Computed values

DFT-r2SCAN run on full-Heusler Fe2TiGe (Fm-3m) finished: average volume per atom = 11.8 Å3/atom
DFT-r2SCAN run on hexagonal K5AuAs2 (#194) finished: heat of formation = -0.57 eV/atom
DFT-r2SCAN run on BaMn3O4 (Fm-3m) finished: average volume per atom = 13.5 Å3/atom
r2SCAN+U run on orthorhombic CaLa2NiO6 (#36) finished: largest local moment = 1.84 μB, μ_0M_s = 0.15 T
DFT-r2SCAN run on tetragonal KNaEuNbO5 (#129) finished: average volume per atom = 14.7 Å3/atom
r2SCAN+rVV10 run on ZrCuSiAs-type LaZnAsO (#129) finished: net spin moment = 0.00 μB per atom
DFT-PBE run on Ru2VGa (Fm-3m) finished: net spin moment = 0.00 μB per atom
HSEsol run on rhombohedral CdCN2 (cadmium cyanamide) (#166) finished: computed direct band gap = 3.66 eV, D_calc = 4.91 g/cm^3, ΔE vs. competing phases = 63 meV atom⁻¹